Computed values

Within DD-r2SCANH, Zn<sub>2</sub>SSe (No. 156) is found to have a theoretical energy band gap of 3.04 eV. Within DFT-PBEsol, RuNi<sub>2</sub>Al<sub>2</sub>Ge (No. 139) is found to have a theoretical energy band gap of 0.00 eV. B4 magnesium selenide (under biaxial strain of -1.2% in the (10-10) plane) was studied in evGW0@PBEsol, where its theoretical energy band gap equals 4.28 eV. When unstrained MgSe (zincblende, F-43m) is measured, the band gap is 4.0 eV. Within DFT (LDA), ScAg<sub>5</sub> (No. 216) is found to have a theoretical energy band gap of 0.00 eV. La4Pt4I3Br (Cm) was studied in HSE06+D3(BJ), where its theoretical energy band gap equals 1.44 eV. La<sub>2</sub>NiZnSi<sub>2</sub> (No. 25) (in the unit cell of Y<sub>2</sub>NiZnSi<sub>2</sub>) was studied in hybrid DFT (HSE06), where its theoretical energy band gap equals 0.00 eV. Cu<sub>2</sub>InGaO<sub>4</sub> (No. 12) was studied in DD-r2SCANH, where its theoretical energy band gap equals 2.23 eV. Within hybrid DFT (HSE06), Cu (copper) (-1% uniaxial deformation along [001]) is found to have a theoretical energy band gap of 0.00 eV. As measured, unstrained Cu (Fm-3m) has a band gap of 0 eV (a metal, no gap).